formula; symmetry; theory; result
L12 MnPt3; -; r2SCAN; "density 17.80 g/cm³; energy above competing phases -41 meV/atom; cohesive energy 5.58 eV/atom; states at Fermi level 0.72 per eV per atom"
LiMgInO3; Imm2; r2SCAN+rVV10; "density 5.31 g/cm³; energy above competing phases 13 meV/atom; cohesive energy 4.76 eV/atom"
TiZn2 Laves phase; -; r2SCAN; "density 6.70 g/cm³; energy above competing phases -53 meV/atom; cohesive energy 2.83 eV/atom; states at Fermi level 0.47 per eV per atom"
BaCaSn2; Cmcm; r2SCAN; "density 5.03 g/cm³; energy above competing phases 35 meV/atom; cohesive energy 3.42 eV/atom; states at Fermi level 0.32 per eV per atom"
Mg3AuCd2; Cmmm; r2SCAN; "density 7.01 g/cm³; energy above competing phases 18 meV/atom; cohesive energy 2.06 eV/atom; states at Fermi level 0.28 per eV per atom"
CdSn3Nb2O9; Cm; r2SCAN; "density 5.70 g/cm³; energy above competing phases 89 meV/atom; cohesive energy 5.29 eV/atom"
ZrMnSi; Pnma; r2SCAN; "density 5.94 g/cm³; energy above competing phases -78 meV/atom; cohesive energy 5.30 eV/atom; states at Fermi level 0.24 per eV per atom"
Hg4CdTeSe4; I-4m2; r2SCAN+rVV10; "density 7.52 g/cm³; energy above competing phases 23 meV/atom; cohesive energy 2.07 eV/atom; states at Fermi level 0.01 per eV per atom"
LaAl3Ge3; R-3; r2SCAN; "density 4.41 g/cm³; energy above competing phases 9 meV/atom; cohesive energy 4.15 eV/atom; states at Fermi level 0.04 per eV per atom"
Sc3MgIn; Cmcm; r2SCAN+rVV10; "density 3.98 g/cm³; energy above competing phases 19 meV/atom; cohesive energy 3.71 eV/atom; states at Fermi level 0.65 per eV per atom"
RbAg3Te2; C2/m; r2SCAN+rVV10; "density 6.55 g/cm³; energy above competing phases -19 meV/atom; cohesive energy 3.01 eV/atom"
YCu4Zn8; I4/mmm; r2SCAN; "density 7.78 g/cm³; energy above competing phases 14 meV/atom; cohesive energy 2.65 eV/atom; states at Fermi level 0.41 per eV per atom"